First-principles data

rSCAN run on K3RbGe2As4 in Cm (remark: doubtful: it includes the strain energy of another functional's geometry) finished: energy of mixing from Rb2GeAs2 and K2GeAs2 in the Ibam structure = 2.689 meV/atom